First-principles data

| formula | space group | system | method | remark | result |
|---|---|---|---|---|---|
| decomposition of surface-bound MoBr4 to surface-bound MoBr3 and Br on Mo(110) with 10.7 coadsorbed H atoms per nm² | - | A = 1.12 nm² | optB88-vdW//rev-vdW-DF2 | the same calculation in rev-vdW-DF2 missed its lab check on clean surfaces' barriers; it may split as it lands | forward activation barrier from the adsorbed reactant 0.63 eV |
| amorphous Ga-Zn mixed oxide with a molar Ga-to-Zn ratio of 1:1 | - | O atom (bonded to 1 Ga and 3 Zn; 2.75 Å from the defect) at an O vacancy (charge +2; the missing O was bonded to 2 Ga and 1 Zn; nearest metals Zn at 1.6 Å, Ga at 2.2 Å, Ga at 2.6 Å, Zn at 3.2 Å and Ga at 3.3 Å) | HSE06 on r²SCAN geometries | such values missed their lab check; a learned potential made the glass; includes a lasting rearrangement of the glass | ¹⁷O quadrupole coupling C_Q (eQV_zz/h) 1.46 MHz |
| 1.7 HF nm⁻² on initially bare hexagonal La2O3(0001) | - | reaction HF(g) → HF(surface, split or whole), cell area 1.20 nm² | r²SCAN+rVV10 | not checked against measurements; a rebuilt layer, which a real surface needn't reach | mean reaction energy between zero coverage and this coverage -1.90 eV; average ΔE of reaction over the coverage range from 0.8 per nm² to the present coverage -2.10 eV |
| the aqueous cleavage of the Ge-Ge bond of GeH(GeH3)2-GeH3 (a cluster model of germanium) by HF2⁻ with NH4⁺ | - | 3 further explicit waters, etchant at 1 mol/L, its parts already together, direct path with no adduct | ωB97M-V/SMD//B3LYP-D4 | this method missed its lab check; rough, as its top isn't a saddle; ωB97M-V's barriers for Ge and SiGe are far above those from measured etch rates | largest free energy barrier at 25 °C measured from the reactants or any preceding minimum 156.6 kJ mol⁻¹; log10 of the Eyring rate constant per bond (s⁻¹) at 25 °C and 1 M preassociated etchant -14.6 |
| clean (100) surface of TiN | - | one impact of a neutral 50 eV Ar atom, 0° incidence (along the surface normal), flight line 0.63 Å from N at the top and 1.49 Å from Ti 0.2 Å beneath the top, slab temperature 0 K, depth = distance below the highest host atom, negative if above | r²SCAN molecular dynamics | one trajectory, not a mean | projectile depth after 0.8 fs -3.82 Å; projectile depth after 5 fs -3.17 Å; projectile depth after 9.2 fs -2.52 Å; projectile depth after 13.4 fs -1.87 Å; projectile depth after 17.9 fs -1.23 Å; projectile depth after 23.3 fs -0.60 Å |
| the reaction SiI2OH* → SiI2* + OH* on Si-terminated Mo5Si3(110) | - | - | harmonic transition-state theory on optB88-vdW//rev-vdW-DF2 | the same calculation in rev-vdW-DF2 missed its lab check on barriers | log10 of the rate constant of the forward reaction in s⁻¹ at 200 °C 7.2; log10 of the rate constant of the forward reaction in s⁻¹ at 300 °C 8.2; log10 of the rate constant of the forward reaction in s⁻¹ at 400 °C 8.9; log10 of the reverse rate coefficient in s⁻¹ per surface site at 300 °C, for unit coverages of the reacting species 7.2 |
| a single Cr adatom at a close-packed step of W(110) | - | - | transition-state theory on RPBE with r²SCAN+rVV10's prefactor | the same calculation in r2SCAN+rVV10 missed its lab check on barriers; functionals disagree on its spin | k_terrace per path for hopping (T = 25 °C) 71000 s⁻¹; k_terrace per path for hopping (T = 100 °C) 2.4e+06 s⁻¹; k_terrace per path for hopping (T = 250 °C) 1.3e+08 s⁻¹; k_terrace per path for hopping (T = 400 °C) 1.2e+09 s⁻¹ |
| β-Si3N4(0001) (NH2: 6.0 nm⁻², NH: 6.0 nm⁻²) | - | loss peak (mostly the N-H stretch of hydrogen-bonded NH2 bonded to Si) in the infrared difference spectrum (after less before, reacting groups only, field normal to the surface, 20 cm-1 line width) of the step N-Hf(NH2)(NMe2)2* + NH3 → N-Hf(NH2)2(NMe2)* + HNMe2 (earlier: Hf(NMe2)4 binds at N-H and loses NMe2 as HNMe2, then NH3 replaces the grafted group's NMe2 with NH2, releasing HNMe2), simulation cell of 1.5 nm² | r²SCAN+rVV10 | such values missed their lab check in r2SCAN+rVV10; the product may have lower forms | wave number (harmonic) 3293 cm^-1 |
| amorphous Ga2O3 | - | Ga atom (bonded to 4 O; 2.60 Å from the defect) at interstitial H (charge -1; as H on metal; nearest metals Ga at 1.5 Å, Ga at 2.6 Å, Ga at 3.4 Å, Ga at 3.4 Å and Ga at 3.5 Å) | r2SCAN meta-GGA | not checked against measurements; a learned potential made the glass; usually not the lowest form at this charge; without the cell's charged background, about 0.2 eV higher per unit of positive charge; with the core hole its sign may differ | Ga 1s XPS binding energy shift (initial-state approximation) referenced to the mean of all Ga sites in the defect-free film 0.26 eV; initial-state contribution to the Ga 1s binding energy shift, referenced to the same atom with no defect present -0.15 eV |
| gas-phase abstraction reaction of Br atoms with Ta(CH3)3Cl2 to give Ta(CH2)(CH3)2Cl2 and HBr | - | - | transition-state theory with Eckart tunneling on r²SCAN-D4//ωB97X-D3(BJ) | not checked against measurements | decadic logarithm of the reaction rate constant in cm³ per molecule per second at 100 °C in the high-pressure limit -13.3; decadic logarithm of the reaction rate constant in cm³ per molecule per second at 200 °C in the high-pressure limit -12.8; decadic logarithm of the reaction rate constant in cm³ per molecule per second at 300 °C in the high-pressure limit -12.4; decadic logarithm of the reaction rate constant in cm³ per molecule per second at 400 °C in the high-pressure limit -12.2 |
| N dangling bond (backed by two Si) with added CH3 near the interface of nitrided SiO2 on Si(001) | - | 2.0 Å deep in a-SiO2, measured from interface 2 | r2SCAN meta-GGA | one site in one model; the site was built around H, so may be tight; a lower structure may be missing; not checked against measurements | passivation reaction energy (negative if exothermic) exchanging atoms with graphite and H2 molecules (Fermi level at mid-gap of Si) -0.56 eV; CH4 passivation energy E_pass with 1/2 H2 evolved (E_F = E_v + E_g/2 of Si, exothermic if negative) 0.68 eV |
| single Co adatom on the Al_0.75Sn_0.25 top layer of Al(111) | - | - | r²SCAN+rVV10 | this method missed its lab check on metal adatoms; functionals disagree on its spin; the added element's arrangement is assumed; one such structure, met by chance | E_ads (free-atom reference) after it has entered or rearranged the surface -5.592 eV |
| cubic indium(III) oxide | - | N_O-Ga_In, charge +3, spin 1, on the In site with 6 O at a mean 2.19 Å, about C1 symmetry, nucleus: In with 5 O at 2.09 to 2.17 Å, 2.87 Å from the atom with the most spin | r²SCAN on HSE06 geometries | the ground state is unsure | indium-115 quadrupole coupling constant eQV_zz/h 223 MHz; Voronoi spin population of the atom 0.009 electrons |
| the reaction Ru(CH3)Cp(CO)2* → Ru(cyclo[CCHCHCHCH])(CH3)(CO)2* + H* on Ru(0001) precovered with 7.5 NH per nm² | - | 1.59 nm² cell | r²SCAN+rVV10//rev-vdW-DF2 | the same calculation in rev-vdW-DF2 missed its lab check on clean surfaces' barriers; the layer has a lower arrangement that the search missed | forward activation barrier from the adsorbed reactant 0.32 eV; apparent activation barrier, referenced to the gas-phase reactant -2.45 eV; change in apparent activation energy relative to the clean surface, both measured from the gas phase 0.70 eV |
| α-cristobalite SiO2(101) surface with 4.9 single silanol groups per nm² | - | band of the bend of OH bonded to Si (mixed with the Si-O stretch of OH bonded to Si; motion of the slab's own bonds; one mode per cell) at the reacting site before the step O-H* + Hf(NEtMe)4 → O-Hf(NEtMe)3* + HNEtMe, simulation cell of 1.6 nm² | DFT (PBEsol) | not checked against measurements | surface-normal component of the infrared intensity per cell 11 km/mol |
| WO(NH2)3Cl + NH3 → WO(NH2)4 + HCl TS (protolysis, gas phase) | - | S = 0 pathway | ωB97X-D3(BJ) | - | H-Cl distance (forming bond) 1.40 Å; Mayer bond order between the bond-forming H and Cl atoms 0.74 |
| V_O near the amorphous-Al2O3/SnO(001) interface | - | 7.6 Å into the SnO from interface 1, total charge +1, reaction: H in the O vacancy → the vacancy + H on a nearby anion | HSE06+D3(BJ) + transition-state theory with a kT/h prefactor | one path at one site in one model; not checked against measurements | log10 k_f (k_f in s⁻¹, ZPE-corrected) at 125 °C -8.3; log10 k_f (k_f in s⁻¹, ZPE-corrected) at 400 °C 0.6; log10 of the backward rate constant in s⁻¹, including ZPE correction, at 125 °C 6.3; log10 of the backward rate constant in s⁻¹, including ZPE correction, at 400 °C 9.2 |
| WF6 adsorbed on fluorinated monoclinic ZrO2(001), with 7.5 bridging F per nm² | - | coverage 0.93 per nm², intact | ωB97M-V//r²SCAN+rVV10 | not checked against measurements | adsorption energy (negative if bound) -1.50 eV |
| monoclinic HfO2 | P21/c | Sn on Hf's site, charge -2 | PBEsol (partly with r²SCAN force constants) + T-matrix | not checked against measurements; the defect's scattering is probably a little low; a charged defect's resonance can depend on the cell's size; the host's anharmonic force constants fit less well than usual | lowest resonant phonon-scattering frequency, sharp or broad, from the scattering phase shifts 5.1 THz |
| theta-aluminum oxide | - | diffusion of interstitial Co, path: the lowest for long-range travel along one line, charge 0 | r2SCAN meta-GGA | a rival form or path lies close; the supercell may bias an open shell's anisotropy; not checked against measurements | lowest eigenvalue of the saddle-point elastic dipole tensor relative to the orientation-averaged ground state (positive for lattice expansion) -4.1 eV; middle principal value of the elastic dipole difference between the transition state and the orientational average of the ground state, positive for expansion -1.3 eV; max. principal value of the migration dipole tensor, transition state minus orientational average of the ground state (> 0 for expansion) 5.8 eV |
| MgO | Fm-3m | interstitial O, net spin 1 μB at charge -1 and 0 μB at charge -2 | r2SCAN meta-GGA | one charge is never the lowest (negative U); such energies were too low in their lab check | E_opt (vertical), electron photoionization to the conduction band from charge -2 3.69 eV; vertical PL energy, valence band hole captured by the defect at q = -2 2.00 eV |
| interstitial Cl in amorphous In-Ga-Zn-O with an In:Ga:Zn atomic ratio of 4:2:3 | - | - | HSE06 (relaxed in HSE06) | a learned potential made the glass; not checked against measurements; a lower hop is often missed; one hop doesn't show how mobile it is | site-to-site standard deviation of the lowest single-hop migration barrier of Cl in charge state -1 0.31 eV |
| Ti (titanium) | P63/mmc | point defect Ni_i | r2SCAN meta-GGA | - | magnetic moment on the Ni atom 0 μB; relaxation volume 13.7 Å^3; minimum Ni-Ti distance 2.17 Å |
| amorphous In-Zn mixed oxide with a molar In-to-Zn ratio of 5:1 | - | O atom (bonded to 4 In; 3.12 Å from the defect) at an O vacancy (charge 0; the missing O was bonded to 1 In and 2 Zn; nearest metals Zn at 1.6 Å, Zn at 1.6 Å, In at 1.8 Å, In at 3.1 Å and In at 3.6 Å) | r2SCAN meta-GGA | such values missed their lab check; a learned potential made the glass; the sign means little, as η is near 1 | ¹⁷O quadrupole coupling C_Q (eQV_zz/h) -1.57 MHz; EFG asymmetry parameter η 0.99 |